With HSE06 hybrid DFT, we obtain for the point defect Va_{O}× in WSn₃O₆ [C2/c] (O-rich) a defect formation energy of 4.0 eV.
With r2SCAN+rVV10, we obtain for the luzonite-type In₀.₇₅Ga₀.₂₅As(110) surface [P-43m] a specific surface energy of 0.7 J/m2.